DFT results

At the HSE03 level, RuRh2Pt6 [C2/m] shows a calculated band gap of 0.0 eV.
At the DFT (PBEsol) level, NiAuSn8Sb10 [Cmmm] shows an electronic density of states near the Fermi level (within about 0.4 eV) of 0.551 states/eV per atom, a G_H of 21.28 GPa, a Hill-averaged Young's modulus of 57.30 GPa, a ν (Hill average) of 0.346, a polycrystalline longitudinal sound velocity of 3.457 km s⁻¹ and a transverse wave speed c_T in a polycrystalline solid of 1.676 km s⁻¹.
At the HISS level, the (100) surface of MgCd4Se5 [I-4] (19.1 Å film) shows an ionization potential of 6.4 eV.
At the OFR2 level, the TaPt4 (101) surface [I4/m] (d_slab = 13.3 Å) shows an electronic density of states near the Fermi level (within about 0.2 eV) of 0.809 states/eV per atom.
According to DFT (PBEsol), the RhCoZnSn (110) surface [F-43m] (d_slab = 6.4 Å) has a surface energy σ of 1.5 J/m².
According to DFT (PBEsol), the Ti2CoPd (110) surface [P4/mmm] (d_slab = 7.9 Å) has a calculated band gap of 0.0 eV.
According to r2SCAN meta-GGA, a neutral Ba vacancy in BaAu3Ga2 [P6/mmm] (36-atom cell) has an average outward movement of the atoms coordinating the defect site of 0.033 Å and a max. displacement of host atoms of 0.710 Å.
At the HSE03 level, TiTaNb2C3 [R3m] shows an electronic density of states near the Fermi level (within about 0.2 eV) of 0.409 states/eV per atom.
According to r2SCAN meta-GGA, a Ga atom occupying a Ge lattice site in Ti5Ge3 [P-31m] (site fraction 1/18) has a substitution energy of 0.6 eV.
According to r2SCAN meta-GGA, the (101) surface of Nb3IrPt2 [P4/mmm] (5.5 Å film) has a surface energy σ of 2.6 J/m².
According to r2SCAN meta-GGA, a 2D slab of ordered MoS0.5Se0.5Te [Cm] (2 ML) (remark: doubtful) has a CBM depth below vacuum of 4.1 eV.
At the HSE06 hybrid DFT level, Lu2VBiO8 [I-4] shows a calculated band gap of 3.5 eV.
According to DFT (PBEsol), a Si atom occupying a Ga lattice site in ordered In0.5Ga0.5S [I4/mcm] (site fraction 1/8) has an electronic density of states near the Fermi level (within about 0.4 eV) of 0.051 states/eV per atom.
At the HSE06 hybrid DFT level, Ru2CoAl3 [P4/mmm] shows an electronic density of states near the Fermi level (within about 0.2 eV) of 0.366 states/eV per atom.
According to DFT (PBEsol), SnSe [I4/mmm] has an electronic density of states near the Fermi level (within about 0.4 eV) of 0.178 states/eV per atom.
At the MACE-MPA-0+D3(BJ) (machine-learned potential) level, a Ge atom occupying a Sn lattice site in Ag2FeSnS4 [Fmm2] (site fraction 1/4) shows a substitution energy of 0.3 eV.
At the WC level, the CaCoMnGe2 (100) surface [I-4m2] (d_slab = 7.9 Å) shows a work function Φ of 3.5 eV.
At the HSE06 hybrid DFT level, a Zr atom occupying a La lattice site in La2IrIn8 [Cmmm] (site fraction 1/6) shows an electronic density of states near the Fermi level (within about 0.4 eV) of 0.325 states/eV per atom.
At the r2SCAN+D3(BJ) level, ZrVSnSe6 [Cm] shows a lattice constant a of 13.76 Å, a b lattice parameter of 3.681 Å, a lattice parameter c of 8.835 Å, a crystal density of 5.636 g/cm3, a mean nearest-neighbor separation of 2.594 Å and a conventional unit cell angle β of 104.7 degrees.
According to TM, an I atom occupying a Se lattice site (next to 6 Ge) in Sn2Ge5Se2Te5 [Cm] (site fraction 1/6) (remark: doubtful: it includes the strain energy of another functional's geometry) has a substitution energy of 0.7 eV.
According to HSE06 hybrid DFT, Cs2RbAg3As2 [R-3m] has a bulk modulus K of 20 GPa.
According to r2SCAN meta-GGA, the SrCa2Al (110) surface [P4mm] (d_slab = 10.9 Å) has an electronic density of states near the Fermi level (within about 0.2 eV) of 0.839 states/eV per atom.
According to DFT-LDA, ScAgGe [P-6m2] has an electronic density of states near the Fermi level (within about 0.4 eV) of 0.382 states/eV per atom.
At the HSE06 hybrid DFT level, Ni2AuSn2 [P3m1] (remark: doubtful: it includes the strain energy of another functional's geometry) shows a formation energy of -0.2 eV per atom.